First-principles data

| Compound | Space group | System | Functional | Remark | Result |
|---|---|---|---|---|---|
| In<sub>4</sub>Ga<sub>2</sub>P<sub>3</sub>As<sub>3</sub> | Pmm2, no. 25 | - | PET-MAD-S 1.6 (machine-learned potential) | without LO-TO splitting | highest phonon wavenumber at q = 0 (without LO–TO splitting) 342 1/cm |
| β-GaSe | - | +1.5% uniaxial strain along [1-100], other dimensions held | PET-OMat-S+D3(BJ) (machine-learned potential) | - | energy difference ΔE with respect to the unstrained lattice 1.548 meV/atom; uniaxial stress (tension positive) 1.320 GPa |
| Ni<sub>2</sub>TaPO<sub>7</sub> | Cm, no. 8 | - | HSE06 | not the ground state | theoretical energy band gap 4.64 eV |
| La<sub>2</sub>Se<sub>3</sub> (lanthanum selenide) | C2/c, no. 15 | - | PBEsol | - | lowest Γ-point phonon frequency excluding acoustic modes (imaginary reported as negative) 52.18 1/cm; directionally averaged lattice thermal conductivity κ<sub>L</sub> at 300 K 1.960 W m-1 K-1; average lattice thermal conductivity of the isotopically pure crystal at 300 K 1.973 W m-1 K-1 |